Calculated properties

Ge on Al's site next to a vacancy of O in α-Al2O3 (R-3c) (net spin 1 μB at charge 0 and 0 μB at charge -1) was studied in DD-r2SCAN (remark: such values missed their lab check), where its free-to-bound emission linewidth at 0 K (electron capture in charge state 0) equals 0.69 eV and its free-to-bound emission linewidth at 0 K (hole capture in charge state -1) equals 0.69 eV.